Calculated properties

Formula & Symmetry & Case & Method & Remark & Result & measured \\
\hline
InGaAl2P3As & Pmm2 & - & PBE & - & mean distance from In to its 4 nearest neighbours 2.560 Å & - \\
zinc-blende hafnium carbide & - & (110) slab, slab thickness = 7.1 Å & HSE06@PBE & - & electron affinity 2.7 eV & - \\
YLuSc$_{2}$O$_{6}$ & R3 & - & SevenNet-0 (machine-learned potential) & - & elastic constant C44 52.91 GPa; highest zone-centre vibration of the computed cell 618.5 cm⁻¹; energy of mixing from YSc3O6 and YLu3O6 in the R3 structure 6.925 meV/atom; Poisson's ratio (Hill average) 0.276; longitudinal speed of sound in a polycrystal 6.300 km/s; transverse speed of sound in a polycrystal 3.505 km/s & - \\
TiWPd$_{2}$Si$_{4}$ & P4/mmm & neutral antisite titanium on the palladium sublattice (next to 2 Pd, 8 Si and 4 W), 32-atom simulation cell & PBEsol & - & mean outward shift of the defect site's first shell of neighbours -0.005 Å; largest shift of a host atom 0.188 Å & - \\
Al$_{4}$N$_{3}$P & Amm2 & neutral nitrogen vacancy (site 1 of 2), 32-atom simulation cell & PBEsol & - & mean outward shift of the defect site's first shell of neighbours 0.115 Å; largest shift of a host atom 0.192 Å & - \\
InAl$_{3}$AsBi$_{3}$ & Cm & (010) slab, slab thickness = 11.1 Å & LDA & doubtful: it includes the strain energy of another functional's geometry & surface energy 0.5 J/m2 & - \\
MnP-type palladium monosilicide & - & neutral palladium vacancy, 32-site supercell, μ_Si at the Si-rich limit & PBEsol & - & defect formation energy 0.9 eV & - \\
CdTeMoO$_{6}$ & P-42$_{1}$m & two-dimensional (2D) nanosheet, 2 layers thick & PBE+D3(BJ) & - & electron affinity 4.9 eV & - \\
Nb$_{2}$WVO$_{8}$ & Cmm2 & (010) slab, slab thickness = 3.4 Å & r²SCAN & not the ground state & net moment 0.2 μB/atom & - \\
WMoTe4 & Pmmn & - & optB88-vdW & - & volume 27 Å³/atom & - \\
B2 CuZr & - & - & EAM (force field) & - & volume 16 Å³/atom & - \\
InAl$_{2}$N$_{3}$ & P3m1 & neutral aluminum vacancy (site 3 of 4), 36-atom simulation cell & PBEsol & doubtful: the moment doesn't fit the electron count, so bands are partly filled on this k-mesh & net spin moment of the cell 2.662 μB; largest spin moment on one atom 0.410 μB & - \\
PbBi & P4/mmm & - & PBEsol & - & volume 30 Å³/atom & - \\
ZrMoTeO$_{8}$ & P3m1 & two-dimensional (2D) nanosheet, 1-layer-thick film & HSE06@PBE & - & calculated band gap 5.2 eV & - \\
iron monoaluminide & - & (110) surface slab, slab thickness of about 8 Å & r²SCAN & - & density of states within about 0.2 eV of the Fermi level 0.644 states/eV per atom; spin polarisation near the Fermi level -30.98 %; largest spin moment on one atom 2.553 μB & - \\
FeNiB & Fmmm & (110) slab, slab thickness = 7.1 Å & MACE-MPA-0 (machine-learned potential) & - & surface energy 2.6 J/m2 & - \\
KCaCO$_{3}$F & P-6m2 & (11-20) slab, slab thickness = 5.2 Å & PBE & - & ionization energy 5.6 eV & - \\
Sc$_{2}$TiSiO$_{7}$ & Cm & - & HSEsol & doubtful: it includes the strain energy of another functional's geometry & energy of mixing from Sc2Si2O7 and Sc2Ti2O7 in the C2/m structure 10.35 meV/atom & - \\
In$_{3}$P$_{2}$As & P-3m1 & neutral phosphorus self-interstitial, vs. pure elements, 24 atoms/cell & PET-MAD-S 1.6 (machine-learned potential) & - & defect formation energy 1.0 eV & - \\
GeHfO$_{4}$ & P2$_{1}$/m & (010) slab, slab thickness = 5.8 Å & PBEsol & - & mean distance to the nearest neighbour 1.805 Å; distance between the film's outermost nuclei 5.009 Å; shortest distance between two atoms 1.732 Å & - \\
YP & Fm-3m & (001) surface, 14.0 Å film & r²SCAN & - & surface energy 0.8 J/m2 & - \\
zinc-blende ZnO & - & - & rigid-ion Morse (force field) & - & bulk modulus 152 GPa & ZnO (hexagonal, P63mc): bulk modulus 143 GPa (293 K, polycrystal average from single-crystal data) \\
Zn5SSe2Te2 & R3m & - & PBEsol & - & lattice constant a 4.074 Å; lattice constant c 49.81 Å; density 5.372 g/cm³; mean distance to the nearest neighbour 2.454 Å; shortest distance between two atoms 2.325 Å & - \\
Ge$_{4}$HfSn$_{2}$SiO$_{16}$ & P1 & - & r²SCAN & - & volume 16 Å³/atom & - \\
IrNiGaBi & Pmn2$_{1}$ & (100) slab, slab thickness = 7.8 Å & r²SCAN+rVV10 & - & work function 4.4 eV & - \\
Ba$_{2}$CoO$_{4}$ & Pnma & - & PBEsol & not the ground state; doubtful & calculated widest gap near the Fermi level 0.356 eV & - \\
NaCdSb & Pnma & - & r²SCAN & - & lattice constant a 7.992 Å; lattice constant b 4.746 Å; lattice constant c 8.522 Å; density 5.285 g/cm³; mean distance to the nearest neighbour 2.997 Å; shortest distance between two atoms 2.890 Å & - \\
HgZnTe$_{2}$ & R3m & (11-20) slab, slab thickness = 4.4 Å & GLLB-SC & - & calculated band gap 2.6 eV & - \\
Al$_{2}$SeS & Pmn2$_{1}$ & (100) slab, slab thickness = 7.5 Å & r²SCAN & - & ionization energy 5.5 eV & - \\
HfTiSe$_{4}$ & - & hafnium-site lanthanum in a sheet, 1 in every 6 substituted & PET-OMAD-S (machine-learned potential) & - & substitution energy 0.5 eV & - \\
1T-hafnium disulfide & - & - & r²SCAN+rVV10 & doubtful: it includes the strain energy of another functional's geometry & energy of formation -1.9 eV/atom & - \\
In5GaSe5S & Cm & sheet, 1 layer & PBE+D3(BJ) & doubtful & ionization energy 5.9 eV & - \\